MnIr4 [I4/m]
functional: LAK
remark: not the ground state
calculated band gap: 0.00 eV